An isolated [100] nanowire with a diameter of 1.34 nm, made of Al₃Os₂ (I4/mmm, #139) (32-atom Al₁₉Os₁₃ repeat unit) was studied in DFT-r2SCAN (remark: magnetic here, unlike the bulk, perhaps spuriously; functionals differ widely on its moments; its moments gain little, and may vanish with more k-points), where its N(E_F) equals 0.392 states/(eV atom).

Within PBEsol on rescaled r2SCAN geometries, a freestanding 0.73-nm-thick (100)-oriented thin film of AlPt (P2₁3, #198) (6 atomic layers, both surfaces ending in Al/Pt, truncated 0.92 Å above the next Al/Pt layer, ordered top-side H adsorbate layer, 4.2 × 10¹⁴ atoms/cm²) is found to have a DOS at E_F per conductor atom of 0.294 states/(eV atom).

Randomly placed Ge atoms on Al sites in Al3Sc (Pm-3m) (12.0 per 100 lattice sites, or 16% of the Al sites) was studied in DFT-PBEsol, where its N(E_F) equals 0.37 states/(eV atom).

Randomly placed Zn atoms on Rh sites in Rh (Fm-3m) (5.8 per 100 lattice sites) was studied in DFT-PBEsol, where its N(E_F) equals 1.2 states/(eV atom).

Within DFT-r2SCAN, a freestanding 2.87-nm-thick (100)-oriented thin film of AlSc (Pm3̄m, #221) (atomic layers: 17, termination: Al on both faces) is found to have a N(E_F) of 0.371 states/(eV atom).

amorphous solid Ru₃₀Al₄₅N₂₅ (melt-quench model) was studied in r2SCAN on PBEsol geometries (remark: its elements have begun to separate, so it may depend on the cell's size; not fully relaxed; a learned potential made the glass), where its electronic density of states at the Fermi energy equals 0.38 states/(eV atom).

amorphous solid Ni₄₈Al₁₂N₄₀ (melt-quenched, ferromagnetic initial moments) was studied in r2SCAN on PBEsol geometries (remark: some light atoms bonded to each other; partly a metal with trapped N2 molecules; its elements have begun to separate, so it may depend on the cell's size; not fully relaxed; this functional tends to overestimate metals' moments; a learned potential made the glass), where its electronic density of states at the Fermi energy equals 0.46 states/(eV atom).

Within r2SCAN on PBEsol geometries, randomly placed Pt atoms on Al sites in Al (Fm-3m) (12.0 per 100 lattice sites) is found to have a N(E_F) of 0.34 states/(eV atom).